DFT results

| Compound | Symmetry | Functional | ΔHf [eV/atom] | lab value |
|---|---|---|---|---|
| Ir3Be2 | No. 139 | r²SCAN | -0.1 | - |
| body-centered cubic Ag3PO4 | - | r²SCAN | -1.2 | formation enthalpy = -990 kJ/mol, or -1.28 eV/atom (cubic, 298 K) |